DFT results

the elementary diffusion step of Mg across the O–Sn–O unit, with Si(IV) replaced by Sn, at the SiO2-on-Si(110) boundary (structural model B, around site 23, 139° and 128° Si–O–Si bridges) was studied in r2SCAN (VASP, relaxed, arrangements: 3), where its formation energy with respect to the atom in crystalline silicon equals -5.12 eV. iodine migration via Si³⁺–Si³⁺–O in a-SiO2 with an O vacancy (entry 3, d(Si–Si) = 2.32 Å, ∠Si–O–Si = 119°) was studied in r2SCAN (VASP, relaxed, arrangements: 3, force limit: 0.015, mesh: 1, spin orbit: False), where its formation energy with respect to the atom in crystalline silicon equals -1.77 eV.